[r2SCAN+rVV10] PaSc3Tl3Se8 (R-3m): magnetic moment per atom = 0.00 μB per atom